At the DFT-HSE06 level, Mn4As2Te (R-3m) shows a theoretical minimum vertical gap between the valence and conduction bands of 1.96 eV.

According to DFT-r2SCAN, LaCrTeO6 (P-31c) has a theoretical minimum vertical gap between the valence and conduction bands of 2.79 eV.

At the DFT-HSE06 level, Ba3Si2O7 (C2) shows a theoretical minimum vertical gap between the valence and conduction bands of 6.15 eV and a ρ of 5.02 g cm⁻³.

At the DFT-r2SCAN level, Ra2MgMoO6 (P6_3mc) shows a theoretical minimum vertical gap between the valence and conduction bands of 2.77 eV.

At the DFT-PBE level, AlHfTaO6 (Fdd2) shows a theoretical minimum vertical gap between the valence and conduction bands of 4.08 eV.

At the DFT-HSE06 level, Hg3Te2At2 (R-3m) shows a theoretical minimum vertical gap between the valence and conduction bands of 2.03 eV.

At the HSEsol level, double perovskite Cs2NaBiF6 shows a theoretical minimum vertical gap between the valence and conduction bands of 6.59 eV, a ρ of 5.37 g cm⁻³ and an energy above the convex hull of competing phases of -12 meV atom⁻¹.

At the DFT-HSE06 level, cubic K3AlF6 shows a theoretical minimum vertical gap between the valence and conduction bands of 8.71 eV.

At the DFT-HSE06 level, MgSe2 (Pnnm) shows a theoretical minimum vertical gap between the valence and conduction bands of 2.16 eV.

According to DFT-HSE06, ScOCl (R-3m) has a theoretical minimum vertical gap between the valence and conduction bands of 5.99 eV.

At the r²SCAN+rVV10 level, MnVO3 (Cc) shows a theoretical minimum vertical gap between the valence and conduction bands of 0.31 eV.

According to r²SCAN+U, Cr2OF3 (C2) has a theoretical minimum vertical gap between the valence and conduction bands of 1.71 eV.